First-principles data

orthorhombic SeTeW (Pmmn) by HISS -> calculated minimum direct band gap 1.380 eV